Calculated properties

Crystal, Space group, Functional, Largest local d moment surviving at long times in the paramagnet [μB], Highest instantaneous on-site magnetic moment of the d electrons [μB], Mass enhancement factor
SrVNiAs2, I-4m2, PBEsol+DMFT, 0.951, 2.108, 1.887